First-principles data

At the r2SCAN level, Sb_i in amorphous Si2N2O (charge: 0, configurational average over supercells) (remark: not checked against measurements; a learned potential made the glass; the guest binds to a flaw of the glass in some cells) shows a barrier to migrate 10 Å from its lowest site of 3.94 eV.
According to r2SCAN, Na_i in amorphous Al2O3 (charge: +1, configurational average over supercells) (remark: not checked against measurements; a learned potential made the glass; a lower path may be missing) has a barrier to migrate 10 Å from its lowest site of 2.84 eV.
At the HSE06 on r²SCAN geometries level, Al_i in amorphous Y2O3 (charge: +1, configurational average over supercells) (remark: not checked against measurements; a learned potential made the glass; charge or spin leaves the guest in some cells; a saddle is unconfirmed; a lower path may be missing) shows a barrier to migrate 10 Å from its lowest site of 3.50 eV.
At the r2SCAN level, a single In interstitial in amorphous sp² BN (charge: +1, configurational average over supercells) (remark: not checked against measurements; the glass is a bond-switching model) shows a barrier to migrate 10 Å from its lowest site of 3.83 eV.
At the DD-PBE0 on r²SCAN geometries level, Al_i in amorphous Si4O5N2 (charge: 0, configurational average over supercells) (remark: not checked against measurements; a learned potential made the glass; charge or spin leaves the guest in some cells; a lower path may be missing) shows a barrier to migrate 10 Å from its lowest site of 3.77 eV.
According to r2SCAN, an interstitial Cu atom in Si-rich hydrogenated amorphous silicon nitride (a-SiN:H) containing 13 at.% H (charge: 0, configurational average over supercells) (remark: not checked against measurements; the glass is a bond-switching model; the guest binds to a flaw of the glass in some cells) has a barrier to migrate 10 Å from its lowest site of 1.41 eV.
At the r2SCAN level, Ru_i in amorphous LaAlO3 (charge: +2, configurational average over supercells) (remark: not checked against measurements; a learned potential made the glass; a lower path may be missing) shows a barrier to migrate 10 Å from its lowest site of 3.38 eV.
At the r2SCAN level, a single Ca interstitial in amorphous sp² BN (charge: 0, configurational average over supercells) (remark: not checked against measurements; the glass is a bond-switching model; the guest binds to a flaw of the glass in some cells; a lower path may be missing) shows a barrier to migrate 10 Å from its lowest site of 3.05 eV.